Calculations on MgZnO2 (Pmc21) with Sb on 3.12% of the Zn sites (6.6×10²⁰ cm⁻³) (ordered alloy, periodic array of neutral dopants, at the undoped r2SCAN lattice, site symmetry m, no spin-orbit coupling) with TASK on r2SCAN geometries (remark: not checked against measurements; another form is close in energy, and other methods may prefer it) yield a mean energy of the Sb p level in the conduction band (above the valence band edge) of 5.19 eV, a bottom of the Sb p level in the conduction band (above the valence band edge) of 4.91 eV, a top of the Sb p level in the conduction band (above the valence band edge) of 5.74 eV, a filling of the Sb p level in the conduction band of 0.0 % and a share on Sb of the Sb p level in the conduction band of 40 %.